At the r2SCAN level, an O atom (bonded to 1 In, 2 Ga and 1 Zn; 3.30 Å from the defect) at interstitial H (charge -1; as a hydroxyl; nearest metals Ga at 2.4 Å, Zn at 2.5 Å, In at 2.5 Å, Zn at 3.0 Å and In at 3.0 Å) in low-density a-InGaZnO4 (ρ = 4.75 g/cm³) (remark: such values missed their lab check; a learned potential made the glass; it may ionize in a larger cell; metals trap two of the electrons, and in HSE06 such forms are almost never as stable as charge +1) shows a ¹⁷O quadrupolar coupling constant C_Q of -3.55 MHz and a quadrupole asymmetry parameter η of 0.23.